Simulation summary

Formula, Space group, Case, Method, G_VRH [GPa], Young's modulus E in the Hill approximation [GPa], C11 [GPa], C12 [GPa], C13 [GPa], C33 [GPa]
Rb2K2MgP2, R-3m, on the lattice of Rb2K2CdP2, PET-OMat-S (machine-learned potential), 8.01, 20.27, 25.30, 10.39, 6.09, 34.28